Relaxed structures from a DFT study of Re on Si's site at the 30° Shockley partial in Si (Fd-3m)

They can include metastable forms and reference structures, such as a clean host or a free molecule. Learned potentials proposed many of the starting structures, and made any amorphous part.

The defect in the perfect supercell (ReSi575, charge -1), relaxed in r2SCAN:
576
Lattice="20.0042 -18.8602 0 20.0042 18.8602 0 0 0 15.3993" pbc="T T T"
Si 20.005 -16.503 0
Si 22.227 -15.717 0
Si 15.559 -13.361 0
Si 22.228 -13.359 0
Si 17.782 -12.574 0
Si 24.45 -12.572 0
Si 11.113 -10.217 0
Si 17.782 -10.216 0
Si 24.453 -10.214 0
Si 13.336 -9.431 0
Si 20.005 -9.43 0
Si 13.336 -7.073 0
Si 20.005 -7.073 0
Si 26.67 -7.069 0.006
Si 8.89 -6.287 0
Si 15.559 -6.287 0
Si 22.228 -6.287 0
Si 28.892 -6.288 -0.001
Si 8.891 -3.929 0
Si 15.559 -3.93 0
Si 22.229 -3.93 0
Si 28.899 -3.932 0.001
Si 4.444 -3.144 0
Si 11.113 -3.143 0
Si 17.782 -3.144 0
Si 24.452 -3.145 0
Si 31.118 -3.14 -0.001
Si 4.445 -0.786 0
Si 11.114 -0.785 0
Si 17.782 -0.787 0
Si 24.451 -0.787 0
Si 31.113 -0.784 0.006
Si 37.786 -0.788 -0.001
Si -0.002 -0.001 0
Si 6.667 0 0
Si 13.336 0.001 0
Si 20.005 0 0
Si 26.675 -0.002 -0.001
Si 6.668 2.357 0
Si 13.336 2.359 -0.001
Si 20.004 2.358 0
Si 26.672 2.356 0
Si 33.34 2.354 0
Si 8.89 3.145 0
Si 15.559 3.144 0
Si 22.227 3.143 0
Si 28.895 3.143 0
Si 35.562 3.142 0
Si 8.892 5.501 -0.001
Si 15.557 5.501 -0.001
Si 22.226 5.501 -0.001
Si 28.894 5.5 0
Si 11.114 6.293 0
Si 17.779 6.289 0
Si 24.449 6.287 0
Si 31.117 6.286 0
Si 24.448 8.645 0
Si 13.338 9.428 0.003
Si 20.001 9.431 0
Si 26.671 9.431 0
Si 20.003 11.789 -0.001
Si 26.672 11.788 0
Si 15.56 12.572 0.003
Si 22.226 12.573 0
Si 22.225 14.931 -0.001
Si 17.775 15.714 0
Si 18.892 -15.718 1.925
Si 18.893 -13.36 1.925
Si 25.563 -13.358 1.924
Si 14.447 -12.574 1.925
Si 21.115 -12.574 1.925
Si 14.447 -10.217 1.925
Si 21.117 -10.216 1.925
Si 27.788 -10.213 1.923
Si 10.002 -9.43 1.925
Si 16.67 -9.431 1.925
Si 23.339 -9.43 1.925
Si 10.002 -7.073 1.924
Si 16.67 -7.073 1.925
Si 23.335 -7.072 1.928
Si 30.008 -7.069 1.921
Si 12.225 -6.287 1.924
Si 18.893 -6.288 1.925
Si 25.555 -6.288 1.927
Si 32.23 -6.287 1.923
Si 5.556 -3.929 1.924
Si 12.225 -3.929 1.924
Si 18.894 -3.93 1.925
Si 25.562 -3.93 1.926
Si 32.226 -3.932 1.921
Si 7.779 -3.143 1.925
Si 14.447 -3.143 1.925
Si 21.117 -3.144 1.925
Si 27.786 -3.146 1.921
Si 34.448 -3.148 1.92
Si 1.111 -0.786 1.924
Si 7.78 -0.786 1.925
Si 14.448 -0.786 1.924
Si 21.116 -0.786 1.925
Si 27.784 -0.787 1.926
Si 34.45 -0.791 1.923
Si 3.333 0 1.925
Si 10.002 0.001 1.925
Si 16.671 -0.001 1.925
Si 23.34 -0.001 1.924
Si 30.005 0.005 1.927
Si 36.672 -0.003 1.923
Si 3.335 2.358 1.925
Si 10.003 2.358 1.924
Si 16.67 2.357 1.925
Si 23.338 2.357 1.924
Si 30.004 2.36 1.928
Si 36.673 2.355 1.924
Si 5.557 3.145 1.925
Si 12.225 3.145 1.925
Si 18.892 3.144 1.925
Si 25.561 3.143 1.925
Si 32.228 3.142 1.924
Si 12.225 5.501 1.923
Si 18.891 5.502 1.924
Si 25.56 5.5 1.924
Si 32.229 5.5 1.925
Si 7.781 6.29 1.924
Si 14.45 6.282 1.929
Si 21.114 6.287 1.925
Si 27.783 6.287 1.924
Si 14.447 8.637 1.924
Si 21.114 8.645 1.924
Si 27.783 8.645 1.924
Si 10.006 9.435 1.921
Si 16.667 9.432 1.924
Si 23.337 9.43 1.925
Si 16.677 11.791 1.924
Si 23.338 11.788 1.925
Si 18.897 12.573 1.929
Si 25.561 12.574 1.925
Si 18.892 14.93 1.923
Si 21.114 15.716 1.925
Si 20.004 -16.504 3.85
Si 22.226 -15.717 3.85
Si 15.558 -13.361 3.85
Si 22.228 -13.359 3.85
Si 17.781 -12.575 3.85
Si 24.451 -12.572 3.85
Si 11.113 -10.216 3.85
Si 17.782 -10.217 3.85
Si 24.452 -10.215 3.85
Si 13.336 -9.431 3.85
Si 20.004 -9.431 3.85
Si 26.674 -9.428 3.849
Si 13.336 -7.073 3.849
Si 26.673 -7.07 3.85
Si 8.891 -6.286 3.849
Si 15.558 -6.287 3.849
Si 28.898 -6.289 3.846
Si 8.891 -3.929 3.849
Si 15.559 -3.93 3.849
Si 28.897 -3.931 3.847
Si 35.559 -3.931 3.847
Si 4.445 -3.143 3.85
Si 11.114 -3.143 3.85
Si 17.782 -3.145 3.849
Si 24.45 -3.144 3.85
Si 31.121 -3.146 3.845
Si 4.446 -0.785 3.85
Si 11.114 -0.786 3.85
Si 17.782 -0.788 3.849
Si 31.115 -0.788 3.85
Si 37.784 -0.788 3.849
Si -0.002 -0.001 3.85
Si 6.668 0.001 3.85
Si 13.337 0 3.85
Si 20.005 0 3.849
Si 26.673 0 3.85
Si 33.339 -0.003 3.849
Si 6.669 2.359 3.85
Si 13.337 2.357 3.85
Si 20.004 2.357 3.849
Si 33.339 2.355 3.85
Si 8.892 3.146 3.85
Si 22.227 3.143 3.849
Si 35.562 3.141 3.85
Si 8.892 5.503 3.849
Si 22.226 5.501 3.849
Si 11.115 6.29 3.849
Si 24.449 6.287 3.849
Si 31.117 6.286 3.85
Si 11.114 8.648 3.847
Si 17.779 8.646 3.849
Si 24.449 8.645 3.849
Si 13.337 9.433 3.847
Si 20.003 9.43 3.85
Si 26.672 9.431 3.849
Si 26.673 11.788 3.849
Si 15.557 12.571 3.847
Si 22.227 14.931 3.85
Si 17.779 15.714 3.849
Si 20.002 -7.073 3.851
Si 22.223 -6.287 3.852
Si 22.227 -3.93 3.85
Si 24.45 -0.786 3.85
Si 26.672 2.357 3.85
Si 15.56 3.14 3.852
Si 28.893 3.147 3.851
Si 15.56 5.497 3.852
Si 28.893 5.503 3.851
Si 17.781 6.288 3.85
Si 13.331 11.791 3.85
Si 20.008 11.788 3.852
Si 22.23 12.573 3.852
Si 18.892 -15.718 5.775
Si 18.893 -13.361 5.775
Si 25.563 -13.358 5.775
Si 14.447 -12.575 5.775
Si 21.115 -12.574 5.775
Si 14.447 -10.217 5.775
Si 21.116 -10.216 5.775
Si 27.786 -10.213 5.774
Si 10.002 -9.43 5.775
Si 16.67 -9.431 5.775
Si 23.339 -9.43 5.775
Si 10.002 -7.072 5.775
Si 16.668 -7.073 5.775
Si 23.338 -7.072 5.775
Si 30.006 -7.069 5.774
Si 12.225 -6.287 5.775
Si 18.89 -6.288 5.775
Si 25.561 -6.287 5.775
Si 32.23 -6.288 5.774
Si 5.558 -3.929 5.774
Si 12.225 -3.929 5.775
Si 18.892 -3.93 5.775
Si 25.563 -3.929 5.775
Si 32.225 -3.93 5.774
Si 7.78 -3.143 5.774
Si 14.448 -3.144 5.775
Si 21.115 -3.144 5.775
Si 27.787 -3.146 5.775
Si 34.45 -3.147 5.774
Si 1.111 -0.787 5.774
Si 7.78 -0.785 5.774
Si 14.448 -0.787 5.775
Si 21.116 -0.786 5.775
Si 27.784 -0.788 5.775
Si 34.449 -0.789 5.774
Si 3.333 0 5.774
Si 10.003 0.001 5.775
Si 16.672 -0.003 5.775
Si 23.338 0 5.775
Si 30.006 0 5.775
Si 36.672 -0.003 5.775
Si 3.334 2.358 5.775
Si 10.003 2.359 5.774
Si 16.672 2.353 5.774
Si 23.338 2.357 5.775
Si 30.004 2.358 5.775
Si 36.673 2.355 5.775
Si 5.557 3.145 5.775
Si 12.226 3.145 5.775
Si 18.893 3.143 5.775
Si 25.56 3.144 5.775
Si 32.228 3.142 5.775
Si 12.225 5.503 5.774
Si 18.892 5.501 5.775
Si 25.56 5.502 5.774
Si 32.228 5.499 5.775
Si 7.781 6.289 5.775
Si 14.448 6.288 5.774
Si 21.115 6.287 5.774
Si 27.782 6.29 5.775
Si 14.445 8.647 5.774
Si 21.115 8.644 5.774
Si 27.782 8.646 5.775
Si 10.005 9.433 5.774
Si 16.669 9.431 5.774
Si 23.338 9.43 5.774
Si 16.667 11.789 5.774
Si 23.342 11.788 5.774
Si 18.892 12.572 5.774
Si 25.564 12.574 5.775
Si 18.891 14.93 5.774
Si 21.114 15.716 5.774
Si 20.004 -16.504 7.7
Si 22.226 -15.717 7.7
Si 15.558 -13.361 7.7
Si 22.228 -13.359 7.7
Si 17.781 -12.575 7.7
Si 24.451 -12.572 7.7
Si 11.113 -10.216 7.7
Si 17.782 -10.217 7.7
Si 24.452 -10.215 7.7
Si 13.336 -9.431 7.7
Si 20.004 -9.431 7.7
Si 26.674 -9.428 7.701
Si 13.336 -7.073 7.7
Si 20.002 -7.073 7.699
Si 26.673 -7.07 7.699
Si 8.891 -6.286 7.7
Si 15.558 -6.287 7.7
Si 22.223 -6.287 7.698
Si 28.898 -6.289 7.704
Si 8.891 -3.929 7.7
Si 15.559 -3.93 7.7
Si 22.227 -3.93 7.699
Si 28.897 -3.931 7.702
Si 35.559 -3.931 7.702
Si 4.445 -3.143 7.699
Si 11.114 -3.143 7.7
Si 17.782 -3.145 7.7
Si 24.45 -3.144 7.699
Si 31.121 -3.146 7.703
Si 4.446 -0.785 7.699
Si 11.114 -0.786 7.699
Si 17.782 -0.788 7.7
Si 24.45 -0.786 7.699
Si 31.115 -0.788 7.699
Si 37.784 -0.788 7.7
Si -0.002 -0.001 7.7
Si 6.668 0.001 7.699
Si 13.337 0 7.699
Si 20.005 0 7.7
Si 26.673 0 7.699
Si 33.339 -0.003 7.701
Si 6.669 2.359 7.7
Si 13.337 2.357 7.699
Si 20.004 2.357 7.7
Si 26.672 2.357 7.699
Si 33.339 2.355 7.7
Si 8.892 3.146 7.7
Si 15.56 3.14 7.698
Si 22.227 3.143 7.7
Si 28.893 3.146 7.698
Si 35.562 3.141 7.7
Si 8.892 5.503 7.7
Si 15.56 5.497 7.697
Si 22.226 5.501 7.7
Si 28.893 5.503 7.699
Si 11.115 6.29 7.7
Si 17.781 6.288 7.699
Si 24.449 6.287 7.7
Si 31.117 6.286 7.7
Si 11.114 8.648 7.702
Si 17.779 8.646 7.7
Si 24.449 8.645 7.7
Si 13.337 9.432 7.702
Si 20.003 9.43 7.699
Si 26.672 9.431 7.7
Si 13.331 11.791 7.698
Si 20.008 11.788 7.697
Si 26.673 11.788 7.7
Si 15.557 12.571 7.702
Si 22.23 12.573 7.697
Si 22.227 14.931 7.699
Si 17.779 15.714 7.7
Si 18.892 -15.718 9.625
Si 18.893 -13.36 9.624
Si 25.563 -13.358 9.625
Si 14.447 -12.574 9.624
Si 21.115 -12.574 9.624
Si 14.448 -10.217 9.624
Si 21.117 -10.216 9.624
Si 27.788 -10.213 9.626
Si 10.002 -9.43 9.625
Si 16.67 -9.431 9.625
Si 23.339 -9.43 9.625
Si 10.002 -7.073 9.625
Si 16.67 -7.073 9.625
Si 23.335 -7.072 9.622
Si 30.008 -7.069 9.628
Si 12.225 -6.287 9.625
Si 18.893 -6.288 9.625
Si 25.556 -6.288 9.622
Si 32.23 -6.287 9.624
Si 5.556 -3.929 9.624
Si 12.225 -3.929 9.625
Si 18.894 -3.93 9.625
Si 25.562 -3.93 9.623
Si 32.226 -3.932 9.628
Si 7.779 -3.143 9.624
Si 14.448 -3.143 9.625
Si 21.117 -3.144 9.625
Si 27.786 -3.145 9.628
Si 34.448 -3.148 9.629
Si 1.111 -0.786 9.624
Si 7.78 -0.786 9.624
Si 14.448 -0.786 9.625
Si 21.116 -0.786 9.625
Si 27.784 -0.787 9.623
Si 34.45 -0.791 9.626
Si 3.333 0 9.624
Si 10.002 0.001 9.624
Si 16.671 -0.001 9.624
Si 23.34 -0.001 9.625
Si 30.005 0.005 9.622
Si 36.672 -0.003 9.626
Si 3.335 2.358 9.624
Si 10.003 2.358 9.625
Si 16.67 2.357 9.624
Si 23.338 2.357 9.625
Si 30.004 2.36 9.622
Si 36.673 2.355 9.625
Si 5.557 3.145 9.624
Si 12.225 3.145 9.624
Si 18.892 3.144 9.624
Si 25.561 3.143 9.625
Si 32.228 3.142 9.625
Si 12.225 5.501 9.626
Si 18.891 5.502 9.625
Si 25.56 5.5 9.625
Si 32.229 5.5 9.624
Si 7.781 6.29 9.626
Si 14.45 6.282 9.62
Si 21.114 6.287 9.624
Si 27.783 6.287 9.625
Si 14.447 8.637 9.624
Si 21.114 8.645 9.625
Si 27.783 8.644 9.625
Si 10.006 9.435 9.629
Si 16.667 9.432 9.625
Si 23.337 9.43 9.624
Si 16.676 11.791 9.625
Si 23.338 11.788 9.624
Si 18.897 12.572 9.62
Si 25.561 12.574 9.624
Si 18.892 14.93 9.625
Si 21.114 15.716 9.624
Si 20.005 -16.503 11.549
Si 22.227 -15.717 11.549
Si 15.559 -13.361 11.549
Si 22.228 -13.359 11.549
Si 17.782 -12.574 11.549
Si 24.45 -12.572 11.55
Si 11.113 -10.217 11.549
Si 17.782 -10.216 11.549
Si 24.453 -10.214 11.549
Si 13.336 -9.431 11.549
Si 20.005 -9.43 11.55
Si 13.336 -7.073 11.55
Si 20.005 -7.073 11.55
Si 26.67 -7.069 11.543
Si 8.89 -6.287 11.549
Si 15.559 -6.287 11.55
Si 22.228 -6.287 11.55
Si 8.891 -3.929 11.549
Si 15.559 -3.93 11.549
Si 22.229 -3.93 11.549
Si 28.899 -3.932 11.549
Si 4.444 -3.144 11.549
Si 11.113 -3.143 11.549
Si 17.782 -3.144 11.549
Si 24.452 -3.145 11.55
Si 4.445 -0.786 11.549
Si 11.114 -0.785 11.549
Si 17.782 -0.787 11.549
Si 24.452 -0.787 11.549
Si 31.114 -0.785 11.543
Si -0.002 0 11.549
Si 6.667 0 11.549
Si 13.336 0.001 11.549
Si 20.005 0 11.549
Si 26.675 -0.002 11.55
Si 6.668 2.357 11.549
Si 13.336 2.359 11.55
Si 20.004 2.358 11.549
Si 26.672 2.356 11.549
Si 33.34 2.354 11.549
Si 8.89 3.145 11.549
Si 15.559 3.144 11.549
Si 22.227 3.143 11.549
Si 28.895 3.143 11.55
Si 35.562 3.142 11.55
Si 15.557 5.501 11.55
Si 22.226 5.501 11.549
Si 28.894 5.5 11.549
Si 11.114 6.293 11.549
Si 17.779 6.289 11.549
Si 24.449 6.287 11.549
Si 31.117 6.286 11.549
Si 24.448 8.645 11.549
Si 13.338 9.429 11.546
Si 20.001 9.431 11.549
Si 26.671 9.431 11.549
Si 20.003 11.789 11.549
Si 26.672 11.788 11.549
Si 15.56 12.572 11.547
Si 22.226 12.573 11.549
Si 22.225 14.931 11.549
Si 17.776 15.715 11.549
Si 26.675 -9.428 11.551
Si 28.892 -6.288 11.55
Si 35.561 -3.932 11.553
Si 31.118 -3.141 11.55
Si 37.786 -0.788 11.55
Si 33.339 -0.004 11.551
Si 8.892 5.501 11.55
Si 11.116 8.647 11.553
Si 17.777 8.647 11.551
Si 13.327 11.794 11.564
Si 18.895 -15.714 13.474
Si 18.895 -13.358 13.474
Si 25.559 -13.363 13.474
Si 14.447 -12.575 13.474
Si 21.117 -12.572 13.474
Si 14.448 -10.217 13.474
Si 21.119 -10.215 13.474
Si 27.785 -10.223 13.474
Si 10.002 -9.43 13.474
Si 16.67 -9.431 13.474
Si 23.341 -9.429 13.474
Si 10.002 -7.073 13.474
Si 16.67 -7.073 13.474
Si 23.342 -7.071 13.474
Si 30.024 -7.066 13.475
Si 12.225 -6.287 13.474
Si 18.893 -6.287 13.474
Si 25.565 -6.288 13.474
Re 32.23 -6.289 13.474
Si 5.556 -3.929 13.474
Si 12.225 -3.929 13.474
Si 18.894 -3.93 13.474
Si 25.566 -3.93 13.474
Si 32.228 -3.949 13.474
Si 7.779 -3.143 13.474
Si 14.448 -3.143 13.474
Si 21.117 -3.144 13.474
Si 27.79 -3.147 13.474
Si 34.451 -3.141 13.474
Si 1.109 -0.788 13.474
Si 7.78 -0.785 13.474
Si 14.448 -0.786 13.474
Si 21.117 -0.786 13.474
Si 27.786 -0.79 13.474
Si 34.458 -0.785 13.474
Si 3.332 -0.002 13.474
Si 10.002 0.002 13.474
Si 16.671 0 13.474
Si 23.34 -0.001 13.474
Si 30.009 -0.003 13.474
Si 36.676 0.005 13.474
Si 3.333 2.355 13.474
Si 10.003 2.359 13.474
Si 16.67 2.357 13.474
Si 23.338 2.357 13.474
Si 30.006 2.354 13.474
Si 36.677 2.36 13.474
Si 5.554 3.141 13.474
Si 12.225 3.148 13.474
Si 18.892 3.144 13.474
Si 25.561 3.143 13.474
Si 32.229 3.141 13.474
Si 12.225 5.506 13.474
Si 18.891 5.502 13.474
Si 25.56 5.5 13.474
Si 32.229 5.499 13.474
Si 7.775 6.283 13.474
Si 14.448 6.292 13.474
Si 21.114 6.288 13.474
Si 27.783 6.287 13.474
Si 14.443 8.647 13.474
Si 21.113 8.646 13.474
Si 27.783 8.644 13.474
Si 10 9.43 13.474
Si 16.664 9.434 13.474
Si 23.336 9.43 13.474
Si 16.666 11.791 13.474
Si 23.337 11.788 13.474
Si 18.887 12.571 13.474
Si 25.56 12.574 13.474
Si 18.888 14.929 13.474
Si 21.11 15.714 13.474
Si 26.675 -9.428 15.397
Si 35.56 -3.932 15.395
Si 33.339 -0.004 15.397
Si 11.115 8.647 15.396
Si 17.777 8.647 15.397
Si 13.328 11.793 15.383
